Task: estimate the DFT (PBEsol) result for a neutral missing selenium atom (site 2 of 2) in Zn5MgSe2Te4 (space group P3m1, #156) (36-atom cell, from the pure elements).
Answer: E_form 3.25 eV

Task: estimate the r2SCAN+SOC result for a neutral Ga-on-Sb antisite in Ca4GaSb (space group P4/mmm) (24-atom cell, from the pure elements).
Answer: E_form 2.64 eV

Task: estimate the HSE06 hybrid DFT result for a neutral hydrogen interstitial defect in NiCsBr3 (space group P6_3/mmc, #194) (30-atom cell, from the pure elements) (remark: doubtful: it includes the strain energy of another functional's geometry).
Answer: E_form 1.35 eV

Task: estimate the HSE06 hybrid DFT result for neutral lead on the thallium site in HfPbTl2S4 (space group C2/c, #15) (32-atom cell, from the pure elements) (remark: doubtful: it includes the strain energy of another functional's geometry).
Answer: E_form 1.16 eV

Task: estimate the HSE06 hybrid DFT result for a neutral missing palladium atom in PdSe6Cl2 (space group P2_1/c, #14) (36-atom cell, from the pure elements) (remark: doubtful: it includes the strain energy of another functional's geometry).
Answer: E_form 3.12 eV

Q: What does WC give for a neutral Te-on-In antisite in a sheet of InSb2Te4 (28-atom cell, from the pure elements) (remark: doubtful: it includes the strain energy of another functional's geometry)?
A: The E_form is 1.16 eV.

Q: What does DFT (PBEsol) give for a neutral native platinum interstitial in CuPt4Y2Ge3 (space group P-4m2, #115) (30-atom cell, from the pure elements)?
A: The E_form is 1.05 eV.

Task: estimate the rev-vdW-DF2 result for a neutral native oxygen interstitial in AlNaPO4F (space group C2/c, #15) (48-atom cell, from the pure elements) (remark: doubtful: it includes the strain energy of another functional's geometry).
Answer: E_form 2.27 eV

Q: What does r2SCAN meta-GGA give for a neutral missing oxygen atom in ZrSrTeO6 (space group P312, #149) (27-atom cell, from the pure elements)?
A: The E_form is 3.34 eV.

Q: What does DFT (PBEsol) give for neutral zinc on the gold site (14-fold site) in Zn2Au10Sr (space group P-1, #2) (26-atom cell, from the pure elements)?
A: The E_form is -0.09 eV.

Task: estimate the optB88-vdW result for a neutral native scandium interstitial in WSc2Ba3O9 (space group P-3m1, #164) (30-atom cell, from the pure elements) (remark: doubtful: it includes the strain energy of another functional's geometry).
Answer: E_form 3.33 eV

Q: What does DFT (PBEsol) give for a neutral missing zirconium atom (8-fold site) in Ga3Zr10Sb3 (space group P-62m, #189) (32-atom cell, from the pure elements)?
A: The E_form is 2.29 eV.

Task: estimate the HSE06 hybrid DFT result for a neutral Se vacancy (next to 1 Cd and 3 Hg) in BeCdHg6Se8 (space group P-42m) (32-atom cell, from the pure elements) (remark: doubtful: it includes the strain energy of another functional's geometry).
Answer: E_form 1.85 eV

Q: What does DFT-LDA give for neutral tin on the indium site (site 1 of 4) in BiSn2In9 (space group P4/mmm, #123) (24-atom cell, from the pure elements) (remark: doubtful: it includes the strain energy of another functional's geometry)?
A: The E_form is 0.11 eV.

Task: estimate the DFT (PBEsol) result for a neutral missing indium atom (site 3 of 4) in Ga2In4AsSb5 (space group P3m1, #156) (36-atom cell, from the pure elements) (remark: doubtful).
Answer: E_form 1.56 eV

Task: estimate the r2SCAN meta-GGA result for a neutral native sulfur interstitial in ZrSc6S8 (space group Fm-3m, #225) (30-atom cell, from the pure elements).
Answer: E_form 2.28 eV